* AlB2-type ZrB2 [P6/mmm], r2SCAN structure: GGA-PBEsol average Fermi velocity 9.12 ×10⁵ m/s
* Ni₂W₃N [P4₁32], DFT-r2SCAN optimised crystal structure: HSE average Fermi velocity 2.53 ×10⁵ m/s
* antiperovskite AuCa₃N, DFT-r2SCAN optimised crystal structure: r2SCAN + spin-orbit coupling average Fermi velocity 5.20 ×10⁵ m/s
* Ni₃MgB₂ [P6₄22], DFT-r2SCAN optimised crystal structure: HSE average Fermi velocity 4.07 ×10⁵ m/s
* Sc5Rh2In4 [Pbam], r2SCAN structure, axes c < a < b: LAK average Fermi velocity 4.54 ×10⁵ m/s
* PdHf₂Sb₃ [P4̄m2], DFT-r2SCAN optimised crystal structure: LAK average Fermi velocity 6.41 ×10⁵ m/s
* Rh₂CaP₂ [I4/mmm], DFT-r2SCAN optimised crystal structure: r2SCAN + spin-orbit coupling average Fermi velocity 3.62 ×10⁵ m/s
* ScGe [Cmcm], r2SCAN structure, axes c < a < b: r2SCAN + spin-orbit coupling average Fermi velocity 5.12 ×10⁵ m/s
* 1T-TiSe2 [P-3m1], r2SCAN structure: r²SCAN (remark: without dispersion, so weakly bound layers or chains may lie too far apart; it has a gap, or nearly one, in some functional, so may be no metal; the lattice has imaginary phonons at 295 K in one or more functionals) average Fermi velocity 4.06 ×10⁵ m/s
* AlPdLu [P6̄2m], DFT-r2SCAN optimised crystal structure: HSE average Fermi velocity 6.58 ×10⁵ m/s
* Zn₃Ni₂Si [Fd3̄m], DFT-r2SCAN optimised crystal structure: LAK average Fermi velocity 6.22 ×10⁵ m/s
* Zn₄Pd₄La₃ [Immm], r2SCAN-optimized geometry with lattice parameters a < b < c: HSE average Fermi velocity 5.64 ×10⁵ m/s
* D022 TaAl₃ [I4/mmm], DFT-r2SCAN optimised crystal structure: GGA-PBEsol average Fermi velocity 4.46 ×10⁵ m/s
* Rh₃HfB [Pm3̄m], DFT-r2SCAN optimised crystal structure: GGA-PBEsol (remark: its Fermi surface is small, so slight doping could change this greatly; it has a gap, or nearly one, in some functional, so may be no metal) average Fermi velocity 3.83 ×10⁵ m/s
* AlLaSi₂ [P3̄m1], DFT-r2SCAN optimised crystal structure: LAK average Fermi velocity 7.10 ×10⁵ m/s
* In₂Au₂Ba [Pnma], structure optimized with r2SCAN, axes chosen so that c > a > b: LAK average Fermi velocity 5.18 ×10⁵ m/s
* Au₇K₄Ge₂ [R3̄m], DFT-r2SCAN optimised crystal structure: r2SCAN + spin-orbit coupling average Fermi velocity 5.64 ×10⁵ m/s
* WNi4 [I4/m], r2SCAN structure: HSE average Fermi velocity 4.24 ×10⁵ m/s
* Ru₅Si₃ [Pbam], r2SCAN-relaxed structure, c < a < b: r2SCAN + spin-orbit coupling average Fermi velocity 2.86 ×10⁵ m/s
* BaNi2P4 [Immm], r2SCAN structure, axes a < b < c: r²SCAN average Fermi velocity 5.75 ×10⁵ m/s
* SnZrNi₂ [Fm3̄m], DFT-r2SCAN optimised crystal structure: HSE average Fermi velocity 5.84 ×10⁵ m/s
* Ni2ZrAl [Fm-3m], r2SCAN structure: HSE (remark: the lattice has imaginary phonons at 295 K in one or more functionals) average Fermi velocity 4.91 ×10⁵ m/s
* CuYSb₂ [P4/nmm], DFT-r2SCAN optimised crystal structure: LAK average Fermi velocity 9.95 ×10⁵ m/s
* Sn₂Cu₅Te₇ [C2], r²SCAN geometry, b < c < a setting: LAK (remark: without dispersion, so weakly bound layers or chains may lie too far apart) average Fermi velocity 4.67 ×10⁵ m/s